Simulation summary

La4SrBa2O9 (R3); MACE-MPA-0 (machine-learned potential); Debye temperature from elastic constants 281.1 K
ThAg2Rb2O4 (C2/m); MACE-MPA-0 (machine-learned potential); Debye temperature from elastic constants 224.6 K
In2HgCu2Se5 (Cm); PET-OMAD-S (machine-learned potential); Debye temperature from elastic constants 194.6 K
WRuAg2 (Ama2); GGA-PBEsol; Debye temperature from elastic constants 268.5 K